Calculated properties

[CCSD(T)//ωB97X-D3(BJ)] the gas-phase ion-pair formation e⁻ + ZrMeCl2 → ZrCl2⁺ + CH3⁻ + e⁻ (remark: not checked against measurements): thermodynamic energy threshold E_thr at 0 K = 10.36 eV
[ωB97M-V//ωB97X-D3(BJ)] gas-phase dissociative ionization e⁻ + Rh(CNMe) → Rh⁺ + CNMe + 2 e⁻, CNMe: methyl isocyanide (remark: not checked against measurements; unsure, as CCSD(T) disagrees; an atom's spin-orbit lowering may be too small): thermodynamic energy threshold E_thr at 0 K = 9.22 eV
[rev-vdW-DF2] atomic C adsorbed on Si-terminated ZrSi2(021) (axes c < a < b) (remark: this method missed its lab check): ΔEf [CH4(g)/H2(g) reference] = 1.34 eV
[ωB97M-V/SMD//B3LYP-D4] first transition state (TS1) along the pathway by which HF breaks the Si–O bond of Si(OSiH3)F2-OSiH3 (a cluster representing SiO2) in water, 2 further explicit waters, etchant at 1 mol/L, associative path; at this point: Si-F forms and H transfer: Wiberg index of the scissile Si–O bond to the leaving group = 0.75, q_IAO(central Si) = 2.02 e, IAO partial charge of the leaving oxygen atom = -1.01 e, Si-F WBO (bond being formed) = 0.19
[r2SCAN-D4//ωB97X-D3(BJ)] gas-phase dissociation iPr-fmd → (CH3)2CHNCHNC(CH3)2 + H, parent molecule: the neutral radical of the N,N'-diisopropylformamidinato ligand (remark: not checked against measurements): bond dissociation energy at 0 K = 1.56 eV
[DFT-r2SCAN] fcc Cu(110) substrate with a thin melt-and-quench Si3N4 coating, film areal density 51×10¹⁴ cm⁻², averaged over 2 structural models, A = 108 Å² (remark: a learned potential made the layer): avg. Cu-N bond length, deposit–substrate = 2.06 Å, avg. Cu-Si bond length, deposit–substrate = 2.66 Å
[rev-vdW-DF2] CH3CC adsorbed on Ru/Si-terminated CsCl-type RuSi(110) (remark: this method missed its lab check): ΔEf [CH4(g)/H2(g) reference] = 3.54 eV
[r2SCAN + SOC] YPdGa2 (space group Cmcm), relaxed using the r2SCAN functional, a the shortest axis and b the longest: Fermi velocity averaged over the Fermi surface = 6.23 ×10⁵ m/s
[CCSD(T)//ωB97X-D3(BJ)] the gas-phase dissociative electron attachment e⁻ + GaMe → Ga + CH3⁻ (remark: not checked against measurements): thermodynamic energy threshold E_thr at 0 K = 2.61 eV
[DFT-r2SCAN] an extra Zn atom in organosilicate glass (SiCOH) with one methyl group to each Si, charge 0, mean over cells (remark: the glass is a bond-switching model): Bader charge of zinc (Zn) at the saddle point of the diffusion hop = 0.28 e, total magnetization at the diffusion saddle point = 0 Bohr magnetons, shortest interatomic distance to Zn at the migration transition state = 2.21 Å, strain energy of the glass at the transition state of migration = 1.47 eV
[ωB97M(2)//PBE0-D3(BJ)] gas-phase reaction Al(CH3CH(CH2)CH3)3 → Al(CH3CH(CH2)CH3)2(CH3) + CH3CHCH2 (remark: not checked against measurements): reaction enthalpy at 298 K = 82.9 kJ/mol
[DFT-r2SCAN] InGaZnO4 in a low-density amorphous state at 5.53 g/cm³, Ga atom (bonded to 4 O; 3.93 Å from the defect) at interstitial H (charge -1; as H on metal; nearest metals Zn at 1.7 Å, Zn at 1.7 Å, Ga at 3.3 Å, Zn at 3.5 Å and In at 3.7 Å) (remark: such values missed their lab check; a learned potential made the glass; usually not the lowest form at this charge): gallium-71 quadrupolar coupling C_Q = 19.4 MHz, asymmetry parameter of the nuclear quadrupole interaction = 0.69
[r2SCAN on r2SCAN+rVV10 geometries] 0.25 ML O(fcc)/Ir(111)-(2×2), surface Ir atom (bonded to O and 9 Ir, and to S of the adsorbate; 1.1 Å below the adsorbate-free surface's top heavy atom; one of 3 alike) beside reacted COS (split into CO (on Ir) and S (on Ir)), 0.98 nm⁻² coverage (remark: other products may be lower): Q_Bader of Ir (ground state) = 0.28 e, final-state partial charge on Ir from Bader analysis, including the charge of the core hole = 0.12 e, initial-state Ir 4f7/2 CLS range over like atoms (max − min) = 0.08 eV
[r2SCAN with half a core hole] amorphous In-Ga-Zn oxide (In:Ga:Zn = 3:1:1), mean spectrum of 8 random O atoms, defect-free, quenched sample 3, 1 eV broadening, energy scale calibrated to ZnO's measured peak (remark: such values missed their lab check; a learned potential made the glass): oxygen K-edge XAS onset (0.25 Mb cross-section threshold) = 531.70 eV, centroid energy of the O K-edge absorption spectrum between 528 and 548 eV = 538.67 eV, E_peak (O K-edge XAS, peak 1 of 2) = 533.7 eV, hν at the 2nd of 2 O K-edge absorption maxima = 538.6 eV
[DFT-r2SCAN] non-crystalline In–Ga–Zn oxide with [In]:[Ga]:[Zn] = 4:1:1, In atom (neighbours O at 2.04, 2.06, 2.20, 2.25, 2.43 and 2.45 Å; nearest metal Zn at 2.94 Å; 5.48 Å from the defect) at an O vacancy holding one H (charge 0; as H on metal; the missing O was bonded to 3 In and 1 Ga; nearest metals In at 1.8 Å, In at 1.9 Å, In at 2.5 Å, In at 3.3 Å and In at 3.4 Å) (remark: not checked against measurements; a learned potential made the glass; it may ionize in a larger cell; this method's Ga and In couplings were 30 to 70% too small in two measured radicals; the isotropic part lacks core polarization; this form is never the stable one in HSE06): ¹¹⁵In isotropic hyperfine coupling constant = 58.5 MHz, ¹¹⁵In hyperfine coupling tensor principal component (smallest in magnitude) = 56.7 MHz, ¹¹⁵In HFCC (intermediate-magnitude principal component) = 57.1 MHz, strongest principal hyperfine coupling to the indium-115 nucleus = 61.7 MHz
[DFT-HSE06] 4H-SiC (space group P63mc), point defect Cr_Si, lowest-energy configuration for each charge state (remark: not checked against measurements): relaxation volume in charge state 0 = 2.9 Å³, slope of the defect formation energy versus biaxial strain in the (001) plane (tensile positive) for charge state 0 = -88 meV/%, dE_f/dε (uniaxial stress ∥ [100], tensile ε > 0, q = 0) = -35 meV/%
[DFT-r2SCAN] MoSi2 (space group I4/mmm), C11b-type, sheared along [110] on the (001) plane, remaining stresses relaxed to zero: length of the most stretched Si–Si bond at 17.5% shear strain = 2.921 Å, length of the most stretched Si–Si bond at 21% shear strain = 2.992 Å, length of the most stretched Si–Si bond at 24.5% shear strain = 3.096 Å, length of the most stretched Si–Si bond at 26.2% shear strain = 3.158 Å, length of the most stretched Si–Si bond at 28% shear strain = 3.306 Å
[DD-RSH-CAM] cubic perovskite SrTiO3, point defect In_Sr (remark: this method missed its lab check): ε(+1/−1) − Ev = 3.34 eV, Ec − ε(+1/−1) = 0.93 eV
[transition-state theory on r2SCAN+rVV10] amorphous SiO2 with 4.1 OH/nm², reaction O-H* + Hf(MeCp)2Me(OMe) → O-Hf(MeCp)2(OMe)* + CH4 (Hf(MeCp)2Me(OMe) = methoxo(methyl)bis(methylcyclopentadienyl)hafnium) at a full inhibitor layer of bis(dimethylamino)dimethylsilane (bound by SiMe2(NMe2)2 + H* → SiC4H12N* + C2H7N; 2.1 per nm²), in-plane cell area 1.45 nm², pressure of the gas 10 Pa (remark: not checked against measurements; one patch of a glass that a learned potential made; the slab has a lower form; with estimated vibrations): log10 of the site-normalised net rate (s⁻¹) at 150 °C, parallel reactions not considered = -9.8, log10 of the site-normalised net rate (s⁻¹) at 250 °C, parallel reactions not considered = -8.4, log10 of the site-normalised net rate (s⁻¹) at 350 °C, parallel reactions not considered = -7.4
[a collision-limit estimate on ωB97M(2)//PBE0-D3(BJ)] gas-phase reaction SbH2(NiPr2) → SbH2 + NiPr2 (remark: not checked against measurements): upper bound on log10(k∞/s⁻¹) at 200 °C = -3.4, upper bound on log10(k∞/s⁻¹) at 300 °C = 0.4, upper bound on log10(k∞/s⁻¹) at 400 °C = 3.1
[DFT-r2SCAN] YRhSi (space group Pnma), r2SCAN structure, axes b < a < c: areal ballistic conductance for transport normal to the (111) plane = 0.378 ×10¹⁵ S/m²
[r2SCAN+rVV10] zb-Al0.67Sc0.33N with 4.17% of the cation sites and 4.17% of the N sites left vacant for charge compensation, relaxed lattice parameters and positions (zero stress), one Al30Sc16N46 SQS, no configurational averaging: a-axis lattice parameter = 4.528 Å
[DFT (LDA)] Y-doped rutile TiO2 with 1 Y replacing Ti and 1 interstitial H per 16 formula units, minimum-energy configuration among those tried, relaxed to σ = 0, SG P1, ideal rutile axes a ≤ b, one domain, 0 K, constant strain (remark: the same calculation in r2SCAN+rVV10 missed its lab check; the rutile cell can't hold a distortion that may lower it; the cell is polar, so this may be a frozen ferroelectric's response; undoped rutile TiO2 comes out much too soft): average static permittivity ⟨εs⟩ = 186, static εr (E ∥ a) = 137, static dielectric tensor component εbb = 169, c-axis static dielectric constant = 253
[ωB97X-D3(BJ)] the product complex of the gas-phase ligand exchange ZrCl4 + Al(C2H5)3 → Zr(C2H5)Cl3 + Al(C2H5)2Cl, singlet: ΔS with respect to the free reactants at 298 K and 1 bar = -161.2 J/(mol K), r_Cl–Al (extra reactant–reactant bond) = 2.30 Å, Cl–Al Mayer BO (additional inter-reactant bond) = 0.59, overall charge on the first reactant's atoms by Hirshfeld (stockholder) partitioning = 0.01 e